DFT results

ordered Hf0.5Zr0.5O2 (space group No. 4), Sc atom occupying a Zr lattice site, ordered compound, μi set to the pure elements by r²SCAN with HSE06 band edges (remark: not checked against measurements) -> E_form (EF at midgap) 0.68 eV, stable charge state q at midgap EF -1 e
ordered Mg0.25Zn0.75Se (space group No. 215), Ir atom occupying a Zn lattice site, ordered compound, μi set to the pure elements by HSE (remark: a hybrid suits this metal reservoir poorly; not checked against measurements) -> E_form (EF at midgap) 3.38 eV, stable charge state q at midgap EF 0.00 e, formation energy at the VBM for charge state +2 2.29 eV, formation energy at the VBM for charge state +1 2.55 eV, formation energy at the VBM for charge state 0 3.38 eV, formation energy at the VBM for charge state -1 5.71 eV
ordered In0.5Al0.5P (space group No. 115), Er atom occupying an Al lattice site, using elemental reference phases for the atomic chemical potentials by r²SCAN with HSE06 band edges (remark: the guest's 4f shell is frozen; not checked against measurements) -> E_form (EF at midgap) -0.50 eV, stable charge state q at midgap EF 0.00 e
MgZnO2 (space group Pmc21), Ba on Mg's site, an ordered alloy, with the pure elements as reservoirs by HSE (remark: not checked against measurements) -> E_form (EF at midgap) 1.79 eV, stable charge state q at midgap EF 0.00 e, formation energy at the VBM for charge state +1 1.59 eV, formation energy at the VBM for charge state 0 1.79 eV
zinc-blende cadmium(II) telluride, Se atom occupying a Te lattice site, using elemental reference phases for the atomic chemical potentials by rev-vdW-DF2 with HSE06 band edges (remark: not checked against measurements) -> E_form (EF at midgap) -0.37 eV, stable charge state q at midgap EF 0.00 e
ordered Ga0.25Al0.75P (space group No. 215), Ba atom occupying an Al lattice site, ordered compound, μi set to the pure elements by r²SCAN with HSE06 band edges + a polaron self-interaction correction (remark: not converged with the cell's size; not checked against measurements) -> E_form (EF at midgap) 2.80 eV, stable charge state q at midgap EF 0.00 e
rhombohedral perovskite lanthanum aluminum oxide, Si atom occupying an O lattice site, using elemental reference phases for the atomic chemical potentials by r²SCAN with HSE06 band edges (remark: an unsure finite-size correction; not checked against measurements) -> E_form (EF at midgap) 9.70 eV, stable charge state q at midgap EF 4 e
cubic La2O3 (space group Ia-3), Nb on La's site, on the 24d site with 6 O neighbours at a mean 2.45 Å, with the pure elements as reservoirs by rev-vdW-DF2 with HSE06 band edges (remark: not checked against measurements) -> E_form (EF at midgap) 1.41 eV, stable charge state q at midgap EF 2 e
GaAlSb2 (space group P-4m2), vanadium (V, which isn't a vacancy) on Al's site, an ordered alloy, with the pure elements as reservoirs by rev-vdW-DF2 with HSE06 band edges (remark: not checked against measurements) -> E_form (EF at midgap) 1.75 eV, stable charge state q at midgap EF 0.00 e
ordered AlSb0.5As0.5 (space group No. 115), Pd interstitial, ordered compound, μi set to the pure elements by r²SCAN+rVV10 with HSE06 band edges (remark: a lower state may be missing; not checked against measurements) -> E_form (EF at midgap) 0.52 eV, stable charge state q at midgap EF 0.00 e
YAG (yttrium aluminum garnet) (space group No. 230), Cr atom occupying an Al lattice site, 16a site, 6-fold coordinated by O, average neighbour distance 1.92 Å, with elemental reservoirs by HSE (remark: a hybrid suits this metal reservoir poorly; not checked against measurements) -> E_form (EF at midgap) 1.90 eV, stable charge state q at midgap EF 0.00 e, formation energy at the VBM for charge state +2 0.10 eV, formation energy at the VBM for charge state +1 0.29 eV, formation energy at the VBM for charge state 0 1.90 eV, formation energy at the VBM for charge state -1 7.66 eV